Simulation summary

Sr2YScAg4Zn4 (space group #12), +2.25% shear, axes [001] and [010] | r²SCAN | mean distance to the nearest neighbour 2.810 Å | shortest distance from Ag to its first shell of neighbours 2.588 Å | longest distance from Ag to its first shell of neighbours 3.089 Å
In3Ga2BSb6 (space group #156), biaxially strained by +2% in the (11-20) plane, cell otherwise fixed | r²SCAN | mean distance to the nearest neighbour 2.658 Å | shortest distance from In to its first shell of neighbours 2.795 Å | longest distance from In to its first shell of neighbours 2.878 Å
Ca2AgGe2 (space group #12), lattice fixed to that of Ca2CuGe2 | r²SCAN | mean distance to the nearest neighbour 2.720 Å | mean distance from the Ag site to its 4 nearest neighbours 2.652 Å
GaCoF6 (space group #148), pressure: 10 GPa | r²SCAN (remark: doubtful: two programs disagree under PBEsol) | mean distance to the nearest neighbour 1.876 Å
TaMo3S7Te (space group #156), +4.5% shear, axes [11-20] and [1-100] | r2SCAN+D3(BJ) | mean distance to the nearest neighbour 2.428 Å | shortest distance from Mo to its first shell of neighbours 2.376 Å | longest distance from Mo to its first shell of neighbours 2.441 Å
HfTa3N4 (space group #12), lattice fixed to that of HfMo3N4 | r²SCAN | mean distance to the nearest neighbour 2.191 Å | mean distance from the Ta site to its 6 nearest neighbours 2.199 Å
CuCd2GaS4 (space group #31), lattice fixed to that of CuCd2GaSe4 | r²SCAN | mean distance to the nearest neighbour 2.433 Å | mean distance from the S site to its 4 nearest neighbours 2.546 Å
Ag2Cd2InGa (space group #6), biaxially strained by +3.6% in the (001) plane, cell otherwise fixed | r²SCAN | mean distance to the nearest neighbour 2.875 Å | shortest distance from Cd to its first shell of neighbours 2.921 Å | longest distance from Cd to its first shell of neighbours 3.687 Å
ErSeBr (space group #59), lattice fixed to that of ErSeI | rVV10 | mean distance to the nearest neighbour 2.849 Å | mean distance from the Br site to its 2 nearest neighbours 2.841 Å
MnFe4Al3 (space group #123), +2% axial strain along [001] at fixed cross-section | GGA-PBEsol | mean distance to the nearest neighbour 2.437 Å | shortest distance from Fe to its first shell of neighbours 2.399 Å | longest distance from Fe to its first shell of neighbours 2.997 Å
Lu2S3 (space group Pnma), +2% uniaxial strain along [001], other dimensions held | r²SCAN | mean distance to the nearest neighbour 2.721 Å | shortest distance from S to its first shell of neighbours 2.694 Å | longest distance from S to its first shell of neighbours 2.828 Å
AlPb2NbO6 (space group #38), lattice fixed to that of ScPb2NbO6 | r²SCAN | mean distance to the nearest neighbour 2.002 Å | mean distance from the Al site to its 6 nearest neighbours 2.082 Å